MgRb6Br8 (No. 225) by r2SCAN+rVV10 => mean Rb Bader volume 28.9 Å^3, mean Mg Bader volume 6.3 Å^3, mean Br Bader volume 44.3 Å^3
Pt2LaSrAs2 (No. 164) by DFT (r2SCAN) => mean Sr Bader volume 18.6 Å^3, mean La Bader volume 20.9 Å^3, mean Pt Bader volume 26.2 Å^3, mean As Bader volume 23.5 Å^3
VTaCu6Se8 (No. 115) by DFT (r2SCAN) => mean Cu Bader volume 14.7 Å^3, mean Ta Bader volume 14.3 Å^3, mean V Bader volume 10.2 Å^3, mean Se Bader volume 30.3 Å^3
AlInY2 (No. 38) by DFT (r2SCAN) => mean Y Bader volume 19.0 Å^3, mean In Bader volume 38.5 Å^3, mean Al Bader volume 31.2 Å^3
Nb2TiS6 (No. 12) by r2SCAN+rVV10 => mean Ti Bader volume 8.8 Å^3, mean Nb Bader volume 12.1 Å^3, mean S Bader volume 23.6 Å^3
ZnPd (No. 12) by DFT (r2SCAN) => mean Pd Bader volume 16.7 Å^3, mean Zn Bader volume 11.6 Å^3
CuKRb2O2 (No. 58) by DFT (r2SCAN) => mean Rb Bader volume 27.0 Å^3, mean K Bader volume 21.4 Å^3, mean Cu Bader volume 24.5 Å^3, mean O Bader volume 18.3 Å^3
Li3Co3P4O16 (No. 1) by r2SCAN+U => mean Li Bader volume 2.9 Å^3, mean Co Bader volume 8.5 Å^3, mean P Bader volume 2.8 Å^3, mean O Bader volume 15.3 Å^3
TlBa6Te2I3 (C2/m) by r2SCAN+rVV10 => mean Tl Bader volume 61.9 Å^3, mean Ba Bader volume 31.7 Å^3, mean Te Bader volume 56.0 Å^3, mean I Bader volume 55.6 Å^3
Nb5Ti5P6 (No. 38) by DFT (r2SCAN) => mean Ti Bader volume 9.9 Å^3, mean Nb Bader volume 15.4 Å^3, mean P Bader volume 18.2 Å^3
ZnNa3Rb3F8 (No. 166) by DFT (r2SCAN) => mean Rb Bader volume 23.5 Å^3, mean Na Bader volume 8.6 Å^3, mean Zn Bader volume 8.9 Å^3, mean F Bader volume 16.7 Å^3
Ba3PTe (No. 11) by r2SCAN+rVV10 => mean Ba Bader volume 39.0 Å^3, mean P Bader volume 44.6 Å^3, mean Te Bader volume 56.9 Å^3
PdRhCo4 (No. 216) by DFT (r2SCAN) => mean Co Bader volume 10.4 Å^3, mean Rh Bader volume 15.9 Å^3, mean Pd Bader volume 15.6 Å^3
K2TeS4 (No. 12) by r2SCAN+rVV10 => mean K Bader volume 20.4 Å^3, mean Te Bader volume 32.2 Å^3, mean S Bader volume 27.9 Å^3
CoFe2B2 (No. 71) by DFT (r2SCAN) => mean Fe Bader volume 9.2 Å^3, mean Co Bader volume 9.8 Å^3, mean B Bader volume 7.7 Å^3
NaSmP4O12 (P21/c) by DFT (r2SCAN) => mean Na Bader volume 9.0 Å^3, mean Sm Bader volume 15.0 Å^3, mean P Bader volume 2.8 Å^3, mean O Bader volume 16.0 Å^3
Ga4Zn7Sr3 (No. 12) by DFT (r2SCAN) => mean Sr Bader volume 18.5 Å^3, mean Zn Bader volume 19.4 Å^3, mean Ga Bader volume 22.5 Å^3
Sr2GeTeSe5 (No. 36) by r2SCAN+rVV10 => mean Sr Bader volume 19.9 Å^3, mean Ge Bader volume 17.5 Å^3, mean Te Bader volume 27.3 Å^3, mean Se Bader volume 33.1 Å^3
LaGeSe3 (P21/c) by r2SCAN+rVV10 => mean La Bader volume 22.2 Å^3, mean Ge Bader volume 15.7 Å^3, mean Se Bader volume 31.6 Å^3
Ni12Mn3Si (No. 123) by DFT (r2SCAN) => mean Mn Bader volume 10.0 Å^3, mean Ni Bader volume 11.2 Å^3, mean Si Bader volume 10.9 Å^3
ReCs2O3Cl3 (No. 62) by r2SCAN+rVV10 => mean Cs Bader volume 35.5 Å^3, mean Re Bader volume 10.3 Å^3, mean O Bader volume 16.8 Å^3, mean Cl Bader volume 30.8 Å^3
BeRu2V (No. 123) by DFT (r2SCAN) => mean V Bader volume 8.7 Å^3, mean Ru Bader volume 18.5 Å^3, mean Be Bader volume 2.5 Å^3
TlMgAcH (No. 129) by DFT (r2SCAN) => mean Ac Bader volume 27.1 Å^3, mean Mg Bader volume 9.3 Å^3, mean Tl Bader volume 46.6 Å^3, mean H Bader volume 10.0 Å^3
OsO2F3 (No. 7) by r2SCAN+rVV10 => mean Os Bader volume 9.8 Å^3, mean O Bader volume 14.1 Å^3, mean F Bader volume 13.0 Å^3
Mn2ZrGe2 (No. 139) by DFT (r2SCAN) => mean Zr Bader volume 15.1 Å^3, mean Mn Bader volume 12.6 Å^3, mean Ge Bader volume 19.0 Å^3
FeAsSe (P21) by DFT (r2SCAN) => mean Fe Bader volume 10.5 Å^3, mean As Bader volume 17.7 Å^3, mean Se Bader volume 19.1 Å^3
Sn2CeI8 (No. 12) by r2SCAN+rVV10 => mean Ce Bader volume 20.5 Å^3, mean Sn Bader volume 27.0 Å^3, mean I Bader volume 49.1 Å^3
Hf4InC2Se (P-6m2) by DFT (r2SCAN) => mean Hf Bader volume 13.5 Å^3, mean In Bader volume 28.3 Å^3, mean C Bader volume 14.5 Å^3, mean Se Bader volume 22.6 Å^3
C17H18O4S (No. 4) by r2SCAN+rVV10 => mean C Bader volume 10.2 Å^3, mean H Bader volume 6.2 Å^3, mean O Bader volume 16.9 Å^3, mean S Bader volume 5.4 Å^3
Ca3YSb2 (Immm) by r2SCAN+rVV10 => mean Ca Bader volume 16.3 Å^3, mean Y Bader volume 29.9 Å^3, mean Sb Bader volume 52.6 Å^3
RhPt2Zn (P4/mmm) by DFT (r2SCAN) => mean Rh Bader volume 13.8 Å^3, mean Pt Bader volume 16.9 Å^3, mean Zn Bader volume 10.1 Å^3
RhNiNb (No. 38) by DFT (r2SCAN) => mean Nb Bader volume 12.8 Å^3, mean Ni Bader volume 12.6 Å^3, mean Rh Bader volume 16.8 Å^3